DFT results

[SevenNet-0 (machine-learned potential)] TaPt8 (I4/mmm) (remark: without LO-TO splitting): maximum zone-center phonon frequency (no LO-TO splitting) = 146 cm⁻¹
[BEEF-vdW] MoRh3Al2 (P4/mmm) (remark: without LO-TO splitting): maximum zone-center phonon frequency (no LO-TO splitting) = 368 cm⁻¹
[rev-vdW-DF2] ZnSbAs (P3m1), at the lattice parameters of HgSbAs: wavenumber of the lowest-lying optical phonon at the Brillouin zone centre (negative if imaginary) = 63.96 cm⁻¹
[r2SCAN] Zr2MoAu (Fm-3m): enthalpy of formation = -0.27 eV per atom
[PBEsol] VFe2 (Immm) (remark: doubtful): wavenumber of the lowest-lying optical phonon at the Brillouin zone centre (negative if imaginary) = 225.4 cm⁻¹
[SevenNet-l3i5 (machine-learned potential)] Cu2PSe4 (I-42m): V/N = 23.7 Å³ per atom
[SevenNet-0 (machine-learned potential)] CaScCu2Ge2 (P-3m1): elastic constant C44 = 23.67 GPa, isotropic Poisson ratio (VRH) = 0.329, speed of sound (longitudinal, polycrystalline) = 4.614 km/s, transverse elastic wave velocity in the polycrystal = 2.332 km/s, θD^el = 294.3 K
[PBEsol] Ni2GaSi (P6_3/mmc), at the lattice parameters of Ni2GaAl: calculated E_gap = 0.00 eV